Calculated properties

At the r2SCAN meta-GGA level, ScHfRh (P4/nmm) shows a net spin moment of 0.23 Bohr magnetons per atom. According to r2SCAN+U, YbNi2F8 (#5) has a net spin moment of 0.00 Bohr magnetons per atom. At the r2SCAN meta-GGA level, Y3ZrZn4 (P4/mmm) shows a net spin moment of 0.00 Bohr magnetons per atom. At the r2SCAN+U level, Ac2MgCoO6 (Fm-3m) shows a net spin moment of 0.00 Bohr magnetons per atom. According to r2SCAN+U, Cs3Pu(PO4)2 (#12) has a net spin moment of 0.36 Bohr magnetons per atom. According to r2SCAN+rVV10, Ba2GdAlTe5 (#2) has a net spin moment of 0.00 Bohr magnetons per atom. According to r2SCAN meta-GGA, FeNiAs4 (#10) has a net spin moment of 0.00 Bohr magnetons per atom. At the r2SCAN meta-GGA level, CeBi2NpO8 (P-1) shows a net spin moment of 0.08 Bohr magnetons per atom. According to r2SCAN meta-GGA, NaAgCuF6 (#102) has a net spin moment of 0.00 Bohr magnetons per atom. At the r2SCAN+rVV10 level, RbRe2O2F9 (#13) shows a net spin moment of 0.07 Bohr magnetons per atom. At the r2SCAN meta-GGA level, CrMnFe (#164) shows a net spin moment of 0.00 Bohr magnetons per atom. At the r2SCAN meta-GGA level, Pd6PtAu (P4/mmm) shows a net spin moment of 0.31 Bohr magnetons per atom. At the r2SCAN meta-GGA level, Fe3PtSb8 (#10) shows a net spin moment of 0.00 Bohr magnetons per atom. At the r2SCAN meta-GGA level, Li2PuCl6 (#136) shows a net spin moment of 0.44 Bohr magnetons per atom. At the r2SCAN+U level, MnZrO3 (P63cm) shows a net spin moment of 0.33 Bohr magnetons per atom. At the r2SCAN+rVV10 level, SrYSb (#139) shows a net spin moment of 0.25 Bohr magnetons per atom. According to r2SCAN+rVV10, K2LiTiAs2 (#72) has a net spin moment of 0.00 Bohr magnetons per atom. According to r2SCAN+U, Cs2U3(HPO3)4(PO4)2 (#12) has a net spin moment of 0.17 Bohr magnetons per atom. According to r2SCAN+U, Pb3V4O3F19 (#9) has a net spin moment of 0.03 Bohr magnetons per atom. According to r2SCAN meta-GGA, Ni12PtGe3 (#123) has a net spin moment of 0.25 Bohr magnetons per atom. At the r2SCAN meta-GGA level, Sr3RhPd (#14) shows a net spin moment of 0.03 Bohr magnetons per atom. According to r2SCAN meta-GGA, Sr2LuIrO6 (#14) has a net spin moment of 0.20 Bohr magnetons per atom. At the r2SCAN meta-GGA level, Mg2FePt9 (P4/mmm) shows a net spin moment of 0.00 Bohr magnetons per atom. At the r2SCAN+rVV10 level, Ta2PtSe6 (#12) shows a net spin moment of 0.00 Bohr magnetons per atom. At the r2SCAN meta-GGA level, double perovskite Sr2EuSbO6 shows a net spin moment of 0.60 Bohr magnetons per atom. At the r2SCAN meta-GGA level, Sr2YbAmO6 (#14) shows a net spin moment of 0.00 Bohr magnetons per atom. According to r2SCAN meta-GGA, TiV2W2 (#11) has a net spin moment of 0.00 Bohr magnetons per atom. According to r2SCAN+U, Li4CaCu3F12 (Im-3) has a net spin moment of 0.15 Bohr magnetons per atom. At the r2SCAN meta-GGA level, Cr6RuIr5 (#71) shows a net spin moment of 0.00 Bohr magnetons per atom. At the r2SCAN meta-GGA level, Y2CoPt3Ga4 (P-4m2) shows a net spin moment of 0.00 Bohr magnetons per atom. At the r2SCAN meta-GGA level, Ti4MnGa3 (#25) shows a net spin moment of 0.22 Bohr magnetons per atom. According to r2SCAN+rVV10, MnTeS4 (P2/m) has a net spin moment of 0.00 Bohr magnetons per atom.